DFT results

- GaBi in P4/nmm: BLYP DOS within ~0.2 eV of EF 0.338 states/eV per atom, ⟨vF⟩ 6.213 10⁵ m/s
- TiHfCN in R3m: DFT-PBEsol DOS within ~0.2 eV of EF 0.294 states/eV per atom, ⟨vF⟩ 6.726 10⁵ m/s